First-principles data

Crystal  Symmetry  System  Theory  Remark  Result
rock-salt tantalum carbide  -  Au_Ta center  PBEsol  not checked against measurements  isotropic principal value of the elastic dipole (positive if it expands the crystal) 8.1 eV
bcc iron  -  Cd_Fe center  PBEsol  the same calculation in RPBE missed its lab check  isotropic principal value of the elastic dipole (positive if it expands the crystal) 10.3 eV
zinc-blende ZnSe  F-43m, no. 216  Ge_Zn center, minimum-energy configuration at every charge state  DD-r2SCAN  not checked against measurements  isotropic principal value of the elastic dipole (positive if it expands the crystal) (charge 0) 6.5 eV
cubic gallium arsenide  -  Ga_i center, minimum-energy configuration at every charge state  r²SCAN  -  isotropic principal value of the elastic dipole (positive if it expands the crystal) (charge +1, Fermi level at the valence band top) 9.5 eV